Simulation summary

substitutional Sn–S vacancy complex, with Sn at the Mo site, in freestanding monolayer 2H-MoS<sub>2</sub> by dielectric-dependent range-separated hybrid r2SCAN (remark: such values missed their lab check) → trap level E<sub>t</sub> − E<sub>v</sub> (2-/-) 2.49 eV, trap depth E<sub>c</sub> − E<sub>t</sub> (2-/-) 0.26 eV, (-1/-2) charge transition level relative to the vacuum level -4.17 eV
rutile MgF<sub>2</sub>, As in an interstitial position (As<sub>i</sub>) by DD-RSH-CAM (remark: a lower state may be missing; an unsure finite-size correction; the carriers may be the host's own; a charge may not be stable; the host's gap may be too wide; this method missed its lab check) → trap level E<sub>t</sub> − E<sub>v</sub> (3+/5+) 4.62 eV, trap depth E<sub>c</sub> − E<sub>t</sub> (3+/5+) 9.59 eV
baddeleyite-type HfO<sub>2</sub>, Ti in an interstitial position (Ti<sub>i</sub>) by HSE (remark: a lower state may be missing; less sure for a partly filled d or f shell; the host's gap may be too narrow; this method missed its lab check) → trap level E<sub>t</sub> − E<sub>v</sub> (3+/4+) 2.18 eV, trap depth E<sub>c</sub> − E<sub>t</sub> (3+/4+) 3.51 eV, trap level E<sub>t</sub> − E<sub>v</sub> (2+/3+) 3.25 eV, trap depth E<sub>c</sub> − E<sub>t</sub> (2+/3+) 2.43 eV, trap level E<sub>t</sub> − E<sub>v</sub> (+/2+) 4.11 eV, trap depth E<sub>c</sub> − E<sub>t</sub> (+/2+) 1.57 eV
B-Ta2O5 (C2/c), interstitial W by HSE (remark: a lower state may be missing; spin-orbit coupling matters here, and is left out; less sure for a partly filled d or f shell; the host's gap is unsure; this method missed its lab check) → trap level E<sub>t</sub> − E<sub>v</sub> (4+/5+) 3.00 eV, trap depth E<sub>c</sub> − E<sub>t</sub> (4+/5+) 1.76 eV, trap level E<sub>t</sub> − E<sub>v</sub> (2+/4+) 3.27 eV, trap depth E<sub>c</sub> − E<sub>t</sub> (2+/4+) 1.49 eV
3C-SiC, Mn substituting for Si (Mn<sub>Si</sub>), lowest-energy configuration for each charge state by HSE (remark: not checked against measurements) → trap level E<sub>t</sub> − E<sub>v</sub> (-/0) 1.63 eV, pressure coefficient of the energy separation from the VBM up to the (0/-1) level 13 meV/GPa, rate of change with pressure of E<sub>C</sub> − E<sub>T</sub> for the (0/-1) level -15 meV/GPa
substitutional C on the N site (C_N) in freestanding monolayer h-BN by r2SCAN+rVV10 (remark: the carrier is lower when delocalised; such values missed their lab check) → trap level E<sub>t</sub> − E<sub>v</sub> (0/+) -0.65 eV, (+1/0) charge transition level relative to the vacuum level -6.69 eV
wurtzite AlN (P63mc), vacancy of N, net spin 0 μB at charge +3 and 1 μB at charge +2 by HISS (remark: this method missed its lab check) → trap level E<sub>t</sub> − E<sub>v</sub> (2+/3+) 1.33 eV, trap depth E<sub>c</sub> − E<sub>t</sub> (2+/3+) 5.28 eV
alpha-quartz SiO<sub>2</sub>, Nb substituting for Si (Nb<sub>Si</sub>), net spin moment: 0 μB for charge +1, 1 μB for charge 0 by r²SCAN (remark: this method missed its lab check) → trap level E<sub>t</sub> − E<sub>v</sub> (0/+) 3.95 eV, trap depth E<sub>c</sub> − E<sub>t</sub> (0/+) 2.66 eV
ferroelectric LiNbO<sub>3</sub>, Al substituting for Nb (Al<sub>Nb</sub>) by HSE (remark: the host's gap is unsure) → trap level E<sub>t</sub> − E<sub>v</sub> (3+/4+) 1.23 eV, trap depth E<sub>c</sub> − E<sub>t</sub> (3+/4+) 4.00 eV
alpha-Si3N4 (P31c), Gd on Si's site, on the 6c site with 4 N neighbours at a mean 1.74 Å by r2SCAN with HSE06 band edges (remark: the host's gap may be too narrow; this method missed its lab check; 4f levels left out) → trap level E<sub>t</sub> − E<sub>v</sub> (-/+) 1.81 eV, trap depth E<sub>c</sub> − E<sub>t</sub> (-/+) 4.32 eV
sinoite (Si<sub>2</sub>ON<sub>2</sub>), Pb substituting for Si (Pb<sub>Si</sub>) by r2SCAN with HSE06 band edges + a polaron self-interaction correction (remark: spin-orbit coupling matters here, and is left out; the host's gap may be too narrow) → trap level E<sub>t</sub> − E<sub>v</sub> (0/+) 0.42 eV, trap depth E<sub>c</sub> − E<sub>t</sub> (0/+) 6.19 eV
W vacancy in free-standing monolayer 2H-WS<sub>2</sub> under 2% biaxial tensile strain by rev-vdW-DF2 (remark: such values missed their lab check) → trap level E<sub>t</sub> − E<sub>v</sub> (2-/-) 1.84 eV, trap depth E<sub>c</sub> − E<sub>t</sub> (2-/-) -0.39 eV, (-1/-2) charge transition level relative to the vacuum level -4.03 eV
zircon-type HfSiO<sub>4</sub>, H substituting for O (H<sub>O</sub>) by HSE (remark: the carriers may be the host's own; the host's gap may be too narrow; this method missed its lab check) → trap level E<sub>t</sub> − E<sub>v</sub> (-/+) 5.57 eV, trap depth E<sub>c</sub> − E<sub>t</sub> (-/+) 1.64 eV
Si, In-C pair (In<sub>Si</sub>–C<sub>i</sub>), lowest-energy configuration for each charge state by HSE → trap level E<sub>t</sub> − E<sub>v</sub> (-/0) 0.64 eV, pressure coefficient of the energy separation from the VBM up to the (0/-1) level -7 meV/GPa, rate of change with pressure of E<sub>C</sub> − E<sub>T</sub> for the (0/-1) level -11 meV/GPa
monoclinic ZrO<sub>2</sub> (P2<sub>1</sub>/c, no. 14), vacancy-vacancy pair (V<sub>O</sub>–V<sub>O</sub>), lowest-energy configuration for each charge state by r²SCAN (remark: its two charges lie on unlike sites or axes; not checked against measurements) → trap level E<sub>t</sub> − E<sub>v</sub> (0/+) 3.36 eV, pressure coefficient of the energy separation from the VBM up to the (+1/0) level 9 meV/GPa, rate of change with pressure of E<sub>C</sub> − E<sub>T</sub> for the (+1/0) level -8 meV/GPa
greenockite (CdS), Ge substituting for S (Ge<sub>S</sub>) by G0W0@r2SCAN + r2SCAN+rVV10 relaxation energies (remark: an unsure finite-size correction; not converged with the cell's size; not checked against measurements) → trap level E<sub>t</sub> − E<sub>v</sub> (2+/4+) 0.74 eV